Simulation summary

PET-OMAD-S (machine-learned potential) run on Au4 In7 Sn1 [P-43m] finished: atomic volume = 23.5 A^3/atom
DFT (PBEsol) run on Mo1 Nb2 [Cmcm] finished: lowest q = 0 optical phonon frequency ν_opt (minus sign if imaginary) = 133.9 cm^-1
DFT (PBEsol) run on PtAu3 [Pm-3m], on the lattice of PtPd3 finished: lowest q = 0 optical phonon frequency ν_opt (minus sign if imaginary) = 132.2 cm^-1, electron-phonon mass enhancement parameter λ = 0.137, electronic mean free path at room temperature = 40.63 nm
PET-MAD-S 1.6 (machine-learned potential) run on Ge1 Hf2 [I4/mcm], uniaxially strained by +1% along [110] finished: E_strain = 1.052 meV/atom, applied uniaxial stress (σ > 0 for tension) = 1.823 GPa
DFT (PBEsol) run on In3 Li1 Sc3 Si2 [P-62m], lattice parameters set to Sc3CuIn3Si2 values finished: ρph(300 K) in the ab plane = 31.92 μΩ cm, c-axis ρe-ph at room temperature = 39.57 μΩ cm, electron-phonon mass enhancement parameter λ = 0.323, electronic mean free path at room temperature = 6.353 nm
r2SCAN meta-GGA run on Pt3 Ru1 [I4/mmm] finished: mass density = 19.24 g/cm³, average nearest-neighbour interatomic distance = 2.753 Å, a = 3.893 Å, unit cell dimension c = 7.814 Å, Pt-site bond length averaged over the 12 nearest neighbours = 2.756 Å
r2SCAN meta-GGA run on 2H-YCuO2 [P63/mmc], ε = +1.6% along [0001], all other strain components zero finished: average nearest-neighbour interatomic distance = 1.944 Å, minimum distance from Cu to its nearest neighbors = 1.827 Å, maximum first-shell bond length around copper = 1.827 Å
DFT (PBEsol) run on Ir1 P1 Se1 [P213] finished: elastic tensor component C44 = 97.75 GPa, Poisson's ratio (Voigt–Reuss–Hill average) = 0.245, polycrystalline longitudinal sound velocity = 5.871 km/s, shear sound speed (polycrystalline) = 3.410 km/s, θD from the mean sound velocity = 444.7 K
MACE-MPA-0 (machine-learned potential) run on Ni1 Ru5 [P-6m2] finished: atomic volume = 13.5 A^3/atom
PBEsol+U run on AlVO4 [P2/c] finished: average ε∞ = 6.651, n∞ (orientational average) = 2.579
MACE-MPA-0+D3(BJ) (machine-learned potential) run on Cu8 O3 Se1 [F-43m] (remark: doubtful: the cell and its end members may not have kept one structure) finished: Cu2O–Cu2Se mixing energy (Pn-3m endmembers as reference) = 104.8 meV/atom
r2SCAN meta-GGA run on BaCa2PAs [P4mm] finished: highest Γ-point phonon frequency of the simulation cell = 320.3 cm^-1
RS-DDH run on La1 Te2 [C2/m], uniaxially strained by -0.75% along [100] finished: theoretical VBM–CBM gap = 0.91 eV
r2SCAN meta-GGA run on WTiC2 [R-3m] finished: bulk resistivity × MFP, basal plane = 9.102 10⁻¹⁶ Ω m², out-of-plane (c-axis) ρλ product = 13.78 10⁻¹⁶ Ω m²
DFT-LDA run on β-InSe, ε = +2% along [1-100], all other strain components zero finished: E_strain = 1.886 meV/atom, applied uniaxial stress (σ > 0 for tension) = 1.378 GPa
r²SCAN+rVV10 run on Mo1 Nb1 Te4 [P-6m2] finished: density of electronic states g(E) within roughly 0.2 eV on either side of the Fermi level = 0.525 states/eV per atom
r²SCAN+D4 run on Bi1 Br6 Cs1 Na2 [R3], +2.4% isotropic strain within the (0001) plane finished: atomic volume = 35.7 A^3/atom
r²SCAN+D3(BJ)-ATM run on Cs1 K1 Mg4 P4 Rb2 [I4mm], +2% isotropic strain within the (100) plane finished: E_strain = 4.357 meV/atom, average in-plane stress (tensile positive) = 1.249 GPa
GFN1-xTB (tight binding) run on Si2CGe [P-4m2], -1% uniaxial strain along [100] finished: atomic volume = 16.2 A^3/atom
r2SCAN meta-GGA run on B11 TiAu [P4/nmm] finished: formation energy from the elements = -0.48 eV atom⁻¹
MACE-MPA-0 (machine-learned potential) run on Ag1 Al2 Cu1 S2 Se2 [P1] finished: polycrystalline shear modulus in the Voigt-Reuss-Hill approximation = 21.59 GPa, Young's modulus (Voigt–Reuss–Hill average) = 57.91 GPa, Poisson's ratio (Voigt–Reuss–Hill average) = 0.341, polycrystalline longitudinal sound velocity = 4.606 km/s, shear sound speed (polycrystalline) = 2.261 km/s, θD from the mean sound velocity = 269.8 K
r2SCAN meta-GGA run on Na2 Sb1 Sc1 Se4 [P2/m] (remark: without LO-TO splitting) finished: maximum zone-center phonon frequency (no LO-TO splitting) = 253 cm^-1
DFT (PBEsol) run on Al7 N3 Sb4 [R3], lattice parameters set to Ga7N3Sb4 values finished: lowest q = 0 optical phonon frequency ν_opt (minus sign if imaginary) = 71.32 cm^-1
SevenNet-0 (machine-learned potential) run on Au1 Hf2 Ni1 [P4mm] finished: B0 = 169 GPa